Computed values

Within r2SCAN, tetragonal La₂FeCo₃Si₄ in P4̄m2 is found to have a shear modulus of 74.1 GPa, an elastic modulus of 180 GPa, a negative ratio of transverse to axial strain of 0.22, a ρ of 6.30 g/cm^3, an inverse volume compressibility of 104 GPa and a Ranganathan–Ostoja-Starzewski anisotropy index of 0.64.

Within r2SCAN+rVV10, tetragonal Ag₂MnGaSe₄ in I4̄ is found to have a shear modulus of 9.7 GPa, an elastic modulus of 27.7 GPa, a negative ratio of transverse to axial strain of 0.42, a ρ of 5.54 g/cm^3, an inverse volume compressibility of 58.4 GPa and a Ranganathan–Ostoja-Starzewski anisotropy index of 1.3.

monoclinic Mn₂VO₅ in C2/c was studied in r2SCAN+U, where its shear modulus equals 55.0 GPa, its elastic modulus equals 142 GPa, its negative ratio of transverse to axial strain equals 0.29, its ρ equals 4.06 g/cm^3, its inverse volume compressibility equals 109 GPa and its Ranganathan–Ostoja-Starzewski anisotropy index equals 0.25.

Within r2SCAN, triclinic La₅Co₃ in P1̄ is found to have a shear modulus of 12.0 GPa, an elastic modulus of 32.5 GPa, a negative ratio of transverse to axial strain of 0.35, a ρ of 6.80 g/cm^3, an inverse volume compressibility of 36.8 GPa and a Ranganathan–Ostoja-Starzewski anisotropy index of 0.62.

trigonal TiV₃In₂C₂ in P3m1 was studied in r2SCAN, where its shear modulus equals 106 GPa, its elastic modulus equals 253 GPa, its negative ratio of transverse to axial strain equals 0.20, its ρ equals 6.89 g/cm^3, its inverse volume compressibility equals 140 GPa and its Ranganathan–Ostoja-Starzewski anisotropy index equals 0.10.

Within r2SCAN, cubic Pd₆PtAg in Fm3̄m is found to have a shear modulus of 57.7 GPa, an elastic modulus of 156 GPa, a negative ratio of transverse to axial strain of 0.36, a ρ of 12.8 g/cm^3, an inverse volume compressibility of 180 GPa and a Ranganathan–Ostoja-Starzewski anisotropy index of 0.94.

cubic CaNi₄Bi₁₂ in Im3̄ was studied in r2SCAN+rVV10, where its shear modulus equals 23.8 GPa, its elastic modulus equals 64.3 GPa, its negative ratio of transverse to axial strain equals 0.35, its ρ equals 10.4 g/cm^3, its inverse volume compressibility equals 71.1 GPa and its Ranganathan–Ostoja-Starzewski anisotropy index equals 0.87.

Within r2SCAN, SrZnHf2N4 in Cmcm is found to have a shear modulus of 108 GPa, an elastic modulus of 269 GPa, a negative ratio of transverse to axial strain of 0.24, a ρ of 9.05 g/cm^3, an inverse volume compressibility of 173 GPa and a Ranganathan–Ostoja-Starzewski anisotropy index of 0.29.

Within r2SCAN, hexagonal Y₃Ni₂PdAl₃ in P6̄2m is found to have a shear modulus of 32.4 GPa, an elastic modulus of 87.7 GPa, a negative ratio of transverse to axial strain of 0.35, a ρ of 5.63 g/cm^3, an inverse volume compressibility of 99.1 GPa and a Ranganathan–Ostoja-Starzewski anisotropy index of 2.3.

Within r2SCAN, cubic Sc₄Rh₁₂P in Im3̄m is found to have a shear modulus of 71.4 GPa, an elastic modulus of 192 GPa, a negative ratio of transverse to axial strain of 0.34, a ρ of 9.44 g/cm^3, an inverse volume compressibility of 204 GPa and a Ranganathan–Ostoja-Starzewski anisotropy index of 0.08.

Within r2SCAN+U, triclinic NiAlW₂O₈ in P1 is found to have a shear modulus of 96.1 GPa, an elastic modulus of 249 GPa, a negative ratio of transverse to axial strain of 0.30, a ρ of 7.79 g/cm^3, an inverse volume compressibility of 203 GPa and a Ranganathan–Ostoja-Starzewski anisotropy index of 0.21.

CaCu2ZnSi in Imm2 was studied in r2SCAN, where its shear modulus equals 31.1 GPa, its elastic modulus equals 83.0 GPa, its negative ratio of transverse to axial strain equals 0.34, its ρ equals 5.16 g/cm^3, its inverse volume compressibility equals 84.3 GPa and its Ranganathan–Ostoja-Starzewski anisotropy index equals 1.0.

rhombohedral La₆RuIr₂Pd in R3 was studied in r2SCAN, where its shear modulus equals 17.9 GPa, its elastic modulus equals 48.1 GPa, its negative ratio of transverse to axial strain equals 0.34, its ρ equals 7.88 g/cm^3, its inverse volume compressibility equals 51.3 GPa and its Ranganathan–Ostoja-Starzewski anisotropy index equals 0.20.

Within r2SCAN, tetragonal RuSbO₄ in I4₁md is found to have a shear modulus of 102 GPa, an elastic modulus of 266 GPa, a negative ratio of transverse to axial strain of 0.31, a ρ of 7.04 g/cm^3, an inverse volume compressibility of 226 GPa and a Ranganathan–Ostoja-Starzewski anisotropy index of 2.4.

orthorhombic NiPdO₃ in Imm2 was studied in r2SCAN+U, where its shear modulus equals 65.9 GPa, its elastic modulus equals 174 GPa, its negative ratio of transverse to axial strain equals 0.32, its ρ equals 6.45 g/cm^3, its inverse volume compressibility equals 156 GPa and its Ranganathan–Ostoja-Starzewski anisotropy index equals 2.2.

AgBi2IrO8 in Cmmm was studied in r2SCAN, where its shear modulus equals 47.0 GPa, its elastic modulus equals 126 GPa, its negative ratio of transverse to axial strain equals 0.34, its ρ equals 8.82 g/cm^3, its inverse volume compressibility equals 128 GPa and its Ranganathan–Ostoja-Starzewski anisotropy index equals 3.5.

Within r2SCAN, cubic ScHfFeCo in F4̄3m is found to have a shear modulus of 76.3 GPa, an elastic modulus of 190 GPa, a negative ratio of transverse to axial strain of 0.24, a ρ of 9.12 g/cm^3, an inverse volume compressibility of 124 GPa and a Ranganathan–Ostoja-Starzewski anisotropy index of 0.18.

Within r2SCAN, orthorhombic HoOsB₂ in Pnma is found to have a shear modulus of 139 GPa, an elastic modulus of 345 GPa, a negative ratio of transverse to axial strain of 0.24, a ρ of 12.8 g/cm^3, an inverse volume compressibility of 221 GPa and a Ranganathan–Ostoja-Starzewski anisotropy index of 0.22.

Within r2SCAN, ScZn11Al in C2/m is found to have a shear modulus of 59.1 GPa, an elastic modulus of 147 GPa, a negative ratio of transverse to axial strain of 0.24, a ρ of 6.79 g/cm^3, an inverse volume compressibility of 95.5 GPa and a Ranganathan–Ostoja-Starzewski anisotropy index of 0.20.

TaNbRu in P3m1 was studied in r2SCAN, where its shear modulus equals 108 GPa, its elastic modulus equals 282 GPa, its negative ratio of transverse to axial strain equals 0.31, its ρ equals 12.7 g/cm^3, its inverse volume compressibility equals 241 GPa and its Ranganathan–Ostoja-Starzewski anisotropy index equals 0.49.

hexagonal RbPbAs in P6₃mc was studied in r2SCAN+rVV10, where its shear modulus equals 14.6 GPa, its elastic modulus equals 36.8 GPa, its negative ratio of transverse to axial strain equals 0.26, its ρ equals 5.87 g/cm^3, its inverse volume compressibility equals 25.4 GPa and its Ranganathan–Ostoja-Starzewski anisotropy index equals 0.14.

Within r2SCAN, orthorhombic La₄Cu₃Zn in Pmm2 is found to have a shear modulus of 12.8 GPa, an elastic modulus of 35.5 GPa, a negative ratio of transverse to axial strain of 0.38, a ρ of 6.68 g/cm^3, an inverse volume compressibility of 51.3 GPa and a Ranganathan–Ostoja-Starzewski anisotropy index of 0.40.

Within r2SCAN, La8Zn2Ga in C2/m is found to have a shear modulus of 12.0 GPa, an elastic modulus of 32.4 GPa, a negative ratio of transverse to axial strain of 0.35, a ρ of 6.41 g/cm^3, an inverse volume compressibility of 34.2 GPa and a Ranganathan–Ostoja-Starzewski anisotropy index of 3.1.

Within r2SCAN, monoclinic Pd₈GaGe₂ in C2/m is found to have a shear modulus of 31.2 GPa, an elastic modulus of 87.8 GPa, a negative ratio of transverse to axial strain of 0.41, a ρ of 10.7 g/cm^3, an inverse volume compressibility of 157 GPa and a Ranganathan–Ostoja-Starzewski anisotropy index of 0.90.